First-principles data

CuEuP (No. 194) by r2SCAN -> cell volume per atom 19.4 Å³ per atom
(Cd, In)-codoped GaN (10^19 and 10^19 cm⁻³, respectively) grown at 700 °C, an anion share of 1 and a hydrogen partial pressure of 10^0 bar by VASP (PBEsol with hybrid band edges) (remark: hydrogen from H2 or its compound with the anion, whichever gives it the lower chemical potential) -> acceptor level EA 1.04 eV